Computed values

Q: What does DFT-r2SCAN give for monoclinic Ca$_3$Y$_5$Cu$_2$Zn$_2$ in Pm, #6?
A: The ΔE$_f$ is -0.14 eV/atom.

Q: What does HSE06+D3 give for GaBr3 in P21/c?
A: The ΔE$_f$ is -0.91 eV/atom.
When GaBr3 (phase not stated) is measured, the formation enthalpy is -92.4 kcal/mol (298 K).

Q: What does r²SCAN+U give for orthorhombic Ca$_2$NiO$_4$ in Pbam, #55?
A: The ΔE$_f$ is -2.18 eV/atom.

Q: What does r²SCAN+rVV10 give for monoclinic K$_4$HfTe$_3$Cl$_2$ in C2/m, #12?
A: The ΔE$_f$ is -1.62 eV/atom.

Q: What does DFT-r2SCAN give for LiInGa in Cmcm?
A: The ΔE$_f$ is -0.20 eV/atom.

Task: estimate the DFT-r2SCAN result for triclinic In$_2$Sn$_{17}$ in P1, #1.
Answer: ΔE$_f$ 0.07 eV/atom

Q: What does r²SCAN+rVV10 give for monoclinic MgP$_4$ (magnesium tetraphosphide) in P2$_1$/c, #14?
A: The ΔE$_f$ is -0.40 eV/atom.

Q: What does r²SCAN+rVV10 give for monoclinic BiCl$_2$F in P2$_1$/m, #11?
A: The ΔE$_f$ is -1.70 eV/atom.